First-principles data

Q: What does DFT-r2SCAN give for the (110) face of Ru4FeGa5 (space group P4/mmm, #123) (4.2 Å thick)?
A: The near-Fermi-level density of states (DOS, window half-width ≈ 0.2 eV) is 0.669 states/eV per atom and the maximum local spin moment is 3.069 Bohr magnetons.

Q: What does DFT-r2SCAN give for the (010) face of In5Se (space group Cm, #8) (7.7 Å thick) (remark: doubtful: the cells may differ in a second way, such as a distortion that only some of them made, so their differences needn't come from the stated change)?
A: The near-Fermi-level density of states (DOS, window half-width ≈ 0.2 eV) is 0.287 states/eV per atom.

Task: estimate the AM05 result for the (100) face of Au2Cu2SnBi (space group I4mm, #107) (8.4 Å thick) (remark: doubtful).
Answer: near-Fermi-level density of states (DOS, window half-width ≈ 0.2 eV) 0.380 states/eV per atom

Task: estimate the DFT-PBEsol result for the (0001) surface of PtNi2Ge4 (space group R-3m) (16.9 Å film).
Answer: near-Fermi-level density of states (DOS, window half-width ≈ 0.2 eV) 0.358 states/eV per atom

Q: What does DFT (LDA) give for the (100) surface of Zr4NiGe (space group I422) (9.7 Å film)?
A: The near-Fermi-level density of states (DOS, window half-width ≈ 0.2 eV) is 1.292 states/eV per atom.

Q: What does r²SCAN+rVV10 give for the (10-10) surface of MoNi5 (space group P-62m) (3.8 Å film)?
A: The near-Fermi-level density of states (DOS, window half-width ≈ 0.2 eV) is 1.563 states/eV per atom.

Q: What does AM05 give for the (11-20) face of Ti2RhC (space group R-3m, #166) (8.9 Å thick)?
A: The near-Fermi-level density of states (DOS, window half-width ≈ 0.2 eV) is 0.737 states/eV per atom.

Q: What does DFT-HSE06 give for YCu4Zn2 (space group I4/mmm)?
A: The near-Fermi-level density of states (DOS, window half-width ≈ 0.2 eV) is 0.398 states/eV per atom.

Q: What does DFT-HSE06 give for YCo2Si2 (space group I4/mmm)?
A: The near-Fermi-level density of states (DOS, window half-width ≈ 0.2 eV) is 0.222 states/eV per atom.

Q: What does DFT-r2SCAN give for the (10-10) face of HfZr2 (space group P6/mmm, #191) (12.9 Å thick)?
A: The near-Fermi-level density of states (DOS, window half-width ≈ 0.2 eV) is 0.927 states/eV per atom.

Task: estimate the DFT (LDA) result for the (110) surface of AgCu7 (space group P4/mmm) (9.2 Å film).
Answer: near-Fermi-level density of states (DOS, window half-width ≈ 0.2 eV) 0.265 states/eV per atom

Q: What does DFT-PBEsol give for a thin (110)-oriented layer of Hf2ZnIn (about 8 Å thick, with aluminum in place of the outermost indium)?
A: The near-Fermi-level density of states (DOS, window half-width ≈ 0.2 eV) is 0.905 states/eV per atom.

Task: estimate the HISS result for a thin (0001)-oriented layer of MnPt2Ni9 (≈12-Å-thick layer, film plane {111} in the underlying cubic frame, outermost Ni exchanged for Co).
Answer: near-Fermi-level density of states (DOS, window half-width ≈ 0.2 eV) 0.233 states/eV per atom, spin polarization around the Fermi energy 14.54 % and maximum local spin moment 4.142 Bohr magnetons

Task: estimate the TM result for the (100) face of NbMoN (space group P4/nmm, #129) (6.1 Å thick).
Answer: near-Fermi-level density of states (DOS, window half-width ≈ 0.2 eV) 0.652 states/eV per atom

Task: estimate the vdW-DF-C09 result for a thin (110)-oriented layer of MgSc3Pd2 (with a thickness of about 12 Å).
Answer: near-Fermi-level density of states (DOS, window half-width ≈ 0.2 eV) 0.899 states/eV per atom

Task: estimate the DFT-PBEsol result for the (101) face of Ba3Ca4 (space group I4/mmm, #139) (9.2 Å thick).
Answer: near-Fermi-level density of states (DOS, window half-width ≈ 0.2 eV) 1.513 states/eV per atom

Task: estimate the DFT-HSE06 result for the (110) face of Pd8Au2Te (space group C2/m, #12) (11.6 Å thick).
Answer: near-Fermi-level density of states (DOS, window half-width ≈ 0.2 eV) 0.377 states/eV per atom

Q: What does MVS give for the (100) face of RhAgTe4 (space group P2/m, #10) (10.2 Å thick)?
A: The near-Fermi-level density of states (DOS, window half-width ≈ 0.2 eV) is 0.496 states/eV per atom.

Task: estimate the DFT-PBEsol result for the (100) face of RhPd3 (space group I4/mmm, #139) (3.9 Å thick) (remark: doubtful: the average over energy may be far from the value at the Fermi level itself, and can even change the other way).
Answer: near-Fermi-level density of states (DOS, window half-width ≈ 0.2 eV) 2.158 states/eV per atom

Q: What does DFT-HSE06 give for a thin (11-20)-oriented layer of Ru2Co2NiAl5 (~8 Å thick, indexed on the ordered crystal's axes)?
A: The near-Fermi-level density of states (DOS, window half-width ≈ 0.2 eV) is 0.351 states/eV per atom.

Task: estimate the DFT-r2SCAN result for the (100) surface of Sr5Zn2 (space group C2/c) (9.1 Å film).
Answer: near-Fermi-level density of states (DOS, window half-width ≈ 0.2 eV) 1.210 states/eV per atom

Q: What does SOGGA give for the (001) surface of Zr8CN2 (space group C2/m) (14.6 Å film)?
A: The near-Fermi-level density of states (DOS, window half-width ≈ 0.2 eV) is 0.944 states/eV per atom.

Task: estimate the DFT-PBEsol result for YAuBi2 (space group P4/nmm, #129).
Answer: near-Fermi-level density of states (DOS, window half-width ≈ 0.2 eV) 0.408 states/eV per atom

Q: What does optPBE-vdW give for Hf2CoNi6 (space group C2/m, #12)?
A: The near-Fermi-level density of states (DOS, window half-width ≈ 0.2 eV) is 1.011 states/eV per atom, the spin polarization around the Fermi energy is -11.75 % and the maximum local spin moment is 0.331 Bohr magnetons.